Calculated properties

Q: What does HISS give for a three-coordinated Si dangling-bond site (all three neighbours O) near the interface of SiO2 on a Si(001) substrate, interface model 3 (3.6 Å into the amorphous SiO2 from interface 2, total charge 0, reaction: Si• + H2 → Si-H + H) (remark: one path at one site in one model; the same calculation in HSE06 missed its lab check)?
A: The activation barrier in the forward direction is 0.47 eV, the backward barrier is 0.25 eV and the EFS − EIS is 0.23 eV.

Task: estimate the r2SCAN meta-GGA result for near-interface V_N, Si3N4 on the polar faces of GaN (6.0 Å into the GaN from interface 2, the N face, (000-1), of GaN against Si3N4, total charge +2, reaction: H in the N vacancy → the vacancy + H on a nearby anion) (remark: one path at one site in one model; not checked against measurements).
Answer: activation barrier in the forward direction 2.19 eV

Task: estimate the RPBE result for a Si dangling bond (backed by two Si and one Ge, a model of the Pb1 centre) near the interface of SiO2/Si0.75Ge0.25(001) strained to Si (1.0 Å into the Si0.75Ge0.25 from interface 1, total charge 0, reaction: Si• + H2O → Si-OH + H) (remark: one path at one site in one model; the released atom ends up bonded, not free; an end point may not be fully relaxed; not checked against measurements).
Answer: activation barrier in the forward direction 1.97 eV, backward barrier 1.74 eV and EFS − EIS 0.23 eV

Q: What does HSE06 hybrid DFT give for regular network O atom close to the interface in model 2 of amorphous SiO2 on amorphous InGaZnO4 (1.8 Å into the amorphous SiO2 from interface 2, total charge +1, reaction: O-H → H on another O, sought towards the channel's middle) (remark: one path at one site in one model; not checked against measurements)?
A: The activation barrier in the forward direction is 0.79 eV, the backward barrier is 0.03 eV and the EFS − EIS is 0.75 eV.